Simulation summary

Within transition-state theory on optB88-vdW//r²SCAN+rVV10, tricarbonyl(trimethylenemethane)ruthenium adsorbed on a full inhibitor layer of butylphosphonic acid (bound by BuPO3H2 + OH* → PC4H10O3* + H2O; 5.4 per nm²) on a-Al₂O₃ (7.2 OH/nm²) (A = 1.11 nm², P = 10 Pa) (remark: not checked against measurements; one patch of a glass that a learned potential made; the reference layer relaxed to a lower form; the slab has a lower form; with estimated vibrations) is found to have a lg θeq for molecular adsorption at 250 °C, with no reactions considered of -7.3.
MoCl5 adsorbed on a full inhibitor layer of tris(dimethylamino)(methyl)silane (bound by SiMe(NMe2)3 + H* → SiC5H15N2* + C2H7N; 1.4 per nm²) on amorphous SiO2 with 4.1 OH per nm² (1.45 nm² cell, gas at 10 Pa) was studied in transition-state theory on rev-vdW-DF2//r²SCAN+rVV10 (remark: not checked against measurements; one patch of a glass that a learned potential made; the adsorbed precursor is ionized, so this holds only at about one per cell; the slab has a lower form; with estimated vibrations), where its lg θeq for molecular adsorption at 400 °C, with no reactions considered equals -8.2.
H2 adsorbed on a full inhibitor layer of acetic acid (bound by AcOH + NH2* → C2H3O2* + NH3; 4.3 per nm²) on amorphous Si₃N₄, surface groups: 4.3 NH₂/nm² + 4.3 NH/nm² (A = 1.16 nm², P = 10 Pa) was studied in transition-state theory on HSE06-D3(BJ)//r²SCAN+rVV10 (remark: r2SCAN+rVV10 missed its lab check on layers' densities and losses; one patch of a glass that a learned potential made; the slab has a lower form), where its lg θeq for molecular adsorption at 250 °C, with no reactions considered equals -7.3.
HfCl4 adsorbed on a full inhibitor layer of trimethoxy(phenyl)silane (bound by SiPh(OMe)3 + H* → SiC8H11O2* + CH4O; 2.5 per nm²), less one molecule per cell, on a-HfO₂ (6.7 OH/nm²) (A = 1.19 nm², P = 10 Pa) was studied in transition-state theory on HSE06-D3(BJ)//r²SCAN+rVV10 (remark: not checked against measurements; one patch of a glass that a learned potential made; the reference layer relaxed to a lower form; with estimated vibrations), where its lg θeq for molecular adsorption at 250 °C, with no reactions considered equals 0.0.
Methanethiol adsorbed on clean Mo(110) (A = 1.12 nm², P = 10 Pa) was studied in transition-state theory on optB88-vdW//r²SCAN+rVV10 (remark: not checked against measurements), where its lg θeq for molecular adsorption at 250 °C, with no reactions considered equals 0.0.
(cyclopentadienyl)tris(dimethylamido)hafnium adsorbed on a full inhibitor layer of bis(dimethylamino)dimethylsilane (bound by SiMe2(NMe2)2 → SiC6H17N2* + ½ H2; 1.9 per nm²), less one molecule per cell, on clean Ru(0001) (A = 1.57 nm², P = 10 Pa) was studied in transition-state theory on optB88-vdW//r²SCAN+rVV10 (remark: not checked against measurements; with estimated vibrations), where its lg θeq for molecular adsorption at 250 °C, with no reactions considered equals -3.8.
HfCl4 adsorbed on a full inhibitor layer of benzenethiol (bound by PhSH → C6H5S* + ½ H2; 5.4 per nm²), less one molecule per cell, on bare Cu(111) (1.48 nm² cell, gas at 10 Pa) was studied in transition-state theory on rev-vdW-DF2//r²SCAN+rVV10 (remark: not checked against measurements; with estimated vibrations), where its lg θeq for molecular adsorption at 250 °C, with no reactions considered equals -10.6.
Tricarbonyl(2,3-dimethylbutadiene)ruthenium adsorbed on a full inhibitor layer of aniline (bound by aniline → C6H6N* + ½ H2; 4.5 per nm²) on bare TiN(100) slab (A = 1.78 nm², P = 10 Pa) was studied in transition-state theory on optB88-vdW//r²SCAN+rVV10 (remark: not checked against measurements; its electronic state is in doubt; with estimated vibrations), where its lg θeq for molecular adsorption at 250 °C, with no reactions considered equals -9.8.
H2 adsorbed on a full inhibitor layer of trimethoxy(propyl)silane (bound by Si(nPr)(OMe)3 + H* → SiC5H13O2* + CH4O; 2.0 per nm²) on a-TiO₂ (4.1 OH/nm²) (A = 1.46 nm², P = 10 Pa) was studied in transition-state theory on r²SCAN+rVV10 (remark: this method missed its lab check on layers' densities and losses; one patch of a glass that a learned potential made), where its lg θeq for molecular adsorption at 250 °C, with no reactions considered equals -8.9.
HfCl4 adsorbed on a full inhibitor layer of trimethoxy(phenyl)silane (bound by SiPh(OMe)3 → SiC9H13O3* + ½ H2; 1.3 per nm²) on clean W(110) (A = 1.48 nm², P = 10 Pa) was studied in transition-state theory on optB88-vdW//r²SCAN+rVV10 (remark: not checked against measurements; the inhibitors move aside, over an unknown barrier; with estimated vibrations), where its lg θeq for molecular adsorption at 250 °C, with no reactions considered equals -1.0.